| Crystal | Symmetry | Method | Remark | Formation energy [eV per atom] |
|---|---|---|---|---|
| Lu4S4TeSe | C2/m, #12 | r²SCAN | - | -2.17 |
| TaZnGaMg | I-4m2, #119 | r²SCAN | - | 0.13 |
| TiMoAl | P6_3/mmc, #194 | HSE | - | -0.31 |
| Mg3AsCl3 | Pm-3m, #221 | DFT-LDA | - | -1.53 |
| Sc2HfAg | P4/mmm, #123 | MACE-MPA-0 (machine-learned potential) | - | -0.14 |
| Li2Ta2SeS3 | P3m1, #156 | HSE | doubtful: it includes the strain energy of another functional's geometry | -1.35 |
| Y4TeSe3F4 | Cm, #8 | GGA-PBEsol | - | -2.78 |
| Ga3AlP2Sb2 | R3m, #160 | PET-OMat-S (machine-learned potential) | - | -0.21 |
| TaWV2S8 | P3m1, #156 | DFT-LDA | doubtful | -1.08 |
| Ca6Al3GaAs8 | P1 | DFT-LDA | - | -0.99 |
| BaHfAs2 | P6_3/mmc, #194 | r²SCAN | - | -1.29 |
| ScRh2CuB | P4/mmm, #123 | DFT-LDA | - | -0.55 |
| TiWN2 | Pmmn, #59 | PET-OMat-S (machine-learned potential) | - | -0.98 |
| YNiCuZn | R3m | DFT-LDA | - | -0.33 |
| RbLi2SbBr6 | R-3, #148 | HSE | - | -1.37 |
| BeAg2SnTe4 | I-42m, #121 | r2SCAN+rVV10 | doubtful: it includes the strain energy of another functional's geometry | -0.18 |